We ran PBEsol on r2SCAN+rVV10 geometries on a free-standing (100) slab of polar orthorhombic (Pca21) HfO2 with 8 cation layers (polar axis c, in-plane lattice relaxed, with areas as cut, bare) (remark: not checked against measurements) and found that its surface energy per unit area (mean of both faces) is 1.47 J/m², its energy with respect to the bulk monoclinic (P21/c) phase is 349.4 meV per cation, its bulk energy of the parent phase with respect to monoclinic P21/c bulk is 60.0 meV per cation and its size of the vacuum-level shift from one face to the other is 0.00 eV.